{"formula": "Ni₆PdAgLa₄As₈", "sg": "I4̄2m", "xc": "MACE-MPA-0 (machine-learned potential)", "E_f [eV atom⁻¹]": -0.8}
{"formula": "TiTa₃Si₄", "sg": "Cmc2₁", "xc": "r2SCAN", "E_f [eV atom⁻¹]": -0.5}
{"formula": "Cu₄Pd₃AgHf₄", "sg": "I4mm", "xc": "r2SCAN", "E_f [eV atom⁻¹]": -0.4}
{"formula": "Pt₂V₃Nb₃", "sg": "R32", "xc": "PBEsol", "E_f [eV atom⁻¹]": -0.4}
{"formula": "AlCu₃Ag₄", "sg": "R3m", "xc": "HSE06", "remark": "doubtful: it includes the strain energy of another functional's geometry", "E_f [eV atom⁻¹]": 0.0}
{"formula": "AgInTiS3", "sg": "Cmcm", "xc": "PBEsol", "E_f [eV atom⁻¹]": -0.8}
{"formula": "Ni₂PtRh", "sg": "I4̄m2", "xc": "r2SCAN", "E_f [eV atom⁻¹]": -0.1}
{"formula": "ordered In₀.₇₅Ga₀.₂₅Sb₀.₂₅As₀.₇₅", "sg": "Pm", "xc": "PET-MAD-S 1.6 (machine-learned potential)", "E_f [eV atom⁻¹]": -0.2}
{"formula": "CoNbSi", "sg": "P6̄2m", "xc": "PBEsol", "E_f [eV atom⁻¹]": -0.7}
{"formula": "YAsS", "sg": "Pnma", "xc": "PBEsol", "E_f [eV atom⁻¹]": -1.7}
{"formula": "NiCoSi", "sg": "Pnma", "xc": "optB86b-vdW", "remark": "doubtful: it includes the strain energy of another functional's geometry", "E_f [eV atom⁻¹]": -0.5}
{"formula": "HfSc₂Ca₃As₆", "sg": "C2/m", "xc": "MACE-MPA-0 (machine-learned potential)", "E_f [eV atom⁻¹]": -1.1}
{"formula": "ordered Ga₀.₄Al₀.₁In₀.₅P₀.₄Sb₀.₆", "sg": "Cm", "xc": "r2SCAN", "E_f [eV atom⁻¹]": -0.3}
{"formula": "ordered In₀.₈Al₀.₂As₀.₂Sb₀.₈", "sg": "Imm2", "xc": "r²SCAN+D3(BJ)-ATM+SOC", "remark": "doubtful: it includes the strain energy of another functional's geometry", "E_f [eV atom⁻¹]": -0.2}
{"formula": "CaNi2In2", "sg": "C2/m", "xc": "HSE06", "remark": "doubtful: it includes the strain energy of another functional's geometry", "E_f [eV atom⁻¹]": -0.3}
{"formula": "Ta₃GeSi₅", "sg": "C2", "xc": "SevenNet-l3i5 (machine-learned potential)", "E_f [eV atom⁻¹]": -0.4}
{"formula": "tetragonal MgF₂", "xc": "r2SCAN", "E_f [eV atom⁻¹]": -3.8, "experiment": "formation enthalpy -263.8 kcal/mol (298 K)"}
{"formula": "AgNiCo₂", "sg": "P4mm", "xc": "MACE-MPA-0 (machine-learned potential)", "E_f [eV atom⁻¹]": 0.2}
{"formula": "TiSiGe", "sg": "P2/c", "xc": "r²SCAN+rVV10", "remark": "doubtful: it includes the strain energy of another functional's geometry", "E_f [eV atom⁻¹]": -0.5}
{"formula": "Zn₄NiPtSc₂", "sg": "Amm2", "xc": "mBEEF", "remark": "doubtful: it includes the strain energy of another functional's geometry", "E_f [eV atom⁻¹]": -0.6}
{"formula": "IrLaGe₂", "sg": "Cmcm", "xc": "HSE06", "remark": "doubtful: it includes the strain energy of another functional's geometry", "E_f [eV atom⁻¹]": -0.9}
{"formula": "GaCrTaC", "sg": "P3̄m1", "xc": "r2SCAN", "E_f [eV atom⁻¹]": -0.3}
{"formula": "Mn3FeCoPd2Ni", "sg": "C2/m", "xc": "HSE06", "remark": "doubtful: it includes the strain energy of another functional's geometry", "E_f [eV atom⁻¹]": -0.4}
{"formula": "In₃Pd", "sg": "Cmcm", "xc": "PBEsol", "E_f [eV atom⁻¹]": -0.3}
{"formula": "B₂CV₆", "sg": "R3̄", "xc": "HSE06", "remark": "doubtful: it includes the strain energy of another functional's geometry", "E_f [eV atom⁻¹]": -0.4}
{"formula": "Ta₂CN", "sg": "P6̄m2", "xc": "HSE06", "remark": "doubtful: it includes the strain energy of another functional's geometry", "E_f [eV atom⁻¹]": -0.8}
{"formula": "ordered inverse spinel TiZn₂O₄", "xc": "r²SCAN+rVV10", "E_f [eV atom⁻¹]": -2.4, "experiment": "formation enthalpy -1649.8 kJ/mol (tetragonal, 298 K)"}
{"formula": "TiNbC", "sg": "R3m", "xc": "PBEsol", "E_f [eV atom⁻¹]": -0.6}
{"formula": "ReWS₄", "case": "two-dimensional structure", "xc": "PET-OMat-S (machine-learned potential)", "E_f [eV atom⁻¹]": -0.6}
{"formula": "AuBa₂Sb", "sg": "P4/mmm", "xc": "LDA", "E_f [eV atom⁻¹]": -0.8}
{"formula": "InAl3P2Sb2", "sg": "P3m1", "xc": "SCAN+rVV10", "remark": "doubtful: it includes the strain energy of another functional's geometry", "E_f [eV atom⁻¹]": -0.3}
{"formula": "Rb2In2PoTe", "sg": "P-1", "xc": "PBEsol", "E_f [eV atom⁻¹]": -0.6}